Simulation summary

1. pristine Co(0001), ordered monolayer of the phosphonic acid C8H19O3P (R-PO(OH)2 → RPO3H* + ½ H2, R = octyl), packing density 4.76 molecules/nm², 1 per supercell: rev-vdW-DF2 (remark: not checked against measurements; uncertain by about 0.2 μB) change in spin moment of the ferromagnetic slab upon adsorption 0.0 μB per molecule